DFT results

An O interstitial (Oᵢ) in zinc-blende gallium phosphide was studied in r²SCAN with HSE06 band edges (remark: a further charge may be stable; a charge may not be stable; a lower state may be missing), where its most positive stable charge equals 0.00 e and its lowest charge state that is stable equals -2 e.
The band of the Si-C stretch of CH3 bonded to Si (mixed with the wag of SiH2 bonded to C and Si; one mode per cell) at the reacting site after the step SiH3CH3(g) → SiH2CH3* + H* (at an adatom and the nearest rest atom (bare Si and bare Si)) on clean Si(111)-2×2 with adatoms (1.5 nm² surface cell) was studied in rev-vdW-DF2 (remark: the product may have lower forms), where its ω_harm equals 686 cm⁻¹.
Within HSE06 on r²SCAN+rVV10 geometries, layered hexagonal (held flat) ZnO with Mg on 50% of the cation sites (clamped to the wurtzite phase's (0001) plane at +1% biaxial strain, one quasi-random Zn24Mg24O48 cell) (remark: this method missed its lab check) is found to have a calculated electronic band gap (counting any defect levels) of 3.97 eV.
Si–N bond cleavage in Si(OH)₃-NHBH₂ (a cluster model of SiBN) by HF₂⁻ in aqueous solution (plus 3 explicit H2O, etchant conc. 1 M, proceeding associatively) was studied in ωB97M-V/SMD//B3LYP-D4 (remark: this method missed its lab check; ωB97M-V's Si-N barriers are far below those from measured etch rates), where its gas-phase electronic energy term in the Gibbs free energy barrier ΔG‡ at 25 °C equals 15.5 kJ/mol, its ΔΔG‡_solv (continuum model, 25 °C) equals -24.6 kJ/mol, its zero-point energy contribution to the Gibbs free energy of activation at 25 °C equals 19.3 kJ/mol, its finite-temperature enthalpy correction to the Gibbs free energy barrier (without ZPVE) at 25 °C equals -1.0 kJ/mol and its −TΔ‡S (25 °C) equals 54.9 kJ/mol.